Computed values

A neutral Cu-on-Sc antisite (14-fold site) in Sc4Rh3Cu (P4/mmm) (32-atom cell) was studied in PBEsol, where its DOS within ~0.4 eV of EF equals 0.501 states/eV per atom. A neutral nitrogen-site vacancy (VN) (next to 2 Mo and 3 Ta) in MoTa2N3 (#26) (24-atom host supercell) was studied in r²SCAN+SOC, where its DOS within ~0.4 eV of EF equals 0.387 states/eV per atom. Within PBEsol, Cu4Y3Ge4 (#71) is found to have a calculated band-gap energy of 0.0 eV. Within r2SCAN, GaNi4V (#2) is found to have a calculated band-gap energy of 0.0 eV. Ga2HfY2 (#127) was studied in r2SCAN, where its formation energy per atom equals -0.5 eV/atom. Within r2SCAN, the AuFeSb4(010) surface (#14) (thickness t = 6.4 Å) is found to have a DOS within ~0.2 eV of EF of 0.461 states/eV per atom, a spin polarization ratio near the Fermi energy of -45.65 % and a maximum local spin moment of 1.559 μB. the BSi2As(110) surface (#122) (thickness t = 7.2 Å) was studied in r2SCAN, where its mean distance to the closest neighbouring atom equals 2.040 Å, its film thickness t from the outermost nuclear positions equals 5.876 Å and its smallest interatomic separation equals 1.902 Å. Within optPBE-vdW, a neutral zinc-site vacancy (VZn) (site 4 of 5) in GaZn7La2 (#115) (30-atom host supercell) is found to have a DOS within ~0.4 eV of EF of 0.646 states/eV per atom.